Simulation summary

1. Cu6P2S (I4/mmm): PBEsol, quasi-harmonic to first order average linear thermal expansion coefficient at room temperature (PBEsol) 18.5 ppm/K, PBEsol Grüneisen parameter γ at room temperature 2.35, PBEsol thermal pressure coefficient at room temperature 6.78 MPa/K
2. spinel CuHf2S4: PBEsol, quasi-harmonic to first order average linear thermal expansion coefficient at room temperature (PBEsol) 7.8 ppm/K, average linear thermal expansion coefficient from 300 to 1000 K calculated with PBEsol 8.6 ppm/K, PBEsol Grüneisen parameter γ at room temperature 1.21, PBEsol thermal pressure coefficient at room temperature 2.39 MPa/K
3. Heusler AgAuZn2: PBEsol, quasi-harmonic to first order average linear thermal expansion coefficient at room temperature (PBEsol) 21.1 ppm/K, PBEsol Grüneisen parameter γ at room temperature 3.02
4. B2NdRu2 (Fddd): PBEsol, quasi-harmonic to first order average linear thermal expansion coefficient at room temperature (PBEsol) 5.0 ppm/K, average linear thermal expansion coefficient from 300 to 1000 K calculated with PBEsol 6.0 ppm/K, PBEsol Grüneisen parameter γ at room temperature 1.17, PBEsol thermal pressure coefficient at room temperature 2.75 MPa/K
5. AsCaPd (P-6m2): PBEsol, quasi-harmonic to first order average linear thermal expansion coefficient at room temperature (PBEsol) 12.1 ppm/K, average linear thermal expansion coefficient from 300 to 1000 K calculated with PBEsol 12.7 ppm/K, PBEsol Grüneisen parameter γ at room temperature 1.09
6. AlSiY (Cmcm): PBEsol, quasi-harmonic to first order average linear thermal expansion coefficient at room temperature (PBEsol) 11.0 ppm/K, average linear thermal expansion coefficient from 300 to 1000 K calculated with PBEsol 11.9 ppm/K, PBEsol Grüneisen parameter γ at room temperature 1.55
7. CuRbTe (P6_3/mmc): PBEsol, quasi-harmonic to first order average linear thermal expansion coefficient at room temperature (PBEsol) 21.4 ppm/K, PBEsol Grüneisen parameter γ at room temperature 1.38
8. skutterudite Os4P12Y: PBEsol, quasi-harmonic to first order average linear thermal expansion coefficient at room temperature (PBEsol) 7.2 ppm/K, average linear thermal expansion coefficient from 300 to 1000 K calculated with PBEsol 8.1 ppm/K, PBEsol Grüneisen parameter γ at room temperature 1.74, PBEsol thermal pressure coefficient at room temperature 4.00 MPa/K